First-principles data

Formula	System	Functional	Remark	Result
O vacancy with extra NH, near the a-HfO₂/a-InGaZn₄O₇ interface	distance from interface 1 into the amorphous InGaZn₄O₇: 0.6 Å	HISS	one site in one model; a metastable level in HSE06; the glass itself may hold the carrier; the passivant doesn't stay bonded at the defect; includes a wider rearrangement of the stack; an unsure charge correction; the same calculation in HSE06 missed its lab check	+5/+4 trap level above the valence band edge of amorphous InGaZn₄O₇ 2.51 eV
Zn_Al point defect close to the interface of amorphous Al₂O₃ on amorphous InGaZn₄O₇	distance to interface 2 = 5.1 Å, in a-Al₂O₃, O coordination number 5	HSE06 hybrid DFT	one site in one model; includes a wider rearrangement of the stack; involves a charge at which the stack's own anions bond to each other; not converged with the cell's size; this method missed its lab check	+1/-1 trap level above the valence band edge of amorphous InGaZn₄O₇ 1.63 eV; conduction band minimum of amorphous InGaZn₄O₇ minus the (+1/-1) charge transition level 0.84 eV; +1/-1 trap level above the valence band edge of amorphous Al₂O₃ 1.44 eV; conduction band minimum of amorphous Al₂O₃ minus the (+1/-1) charge transition level 3.99 eV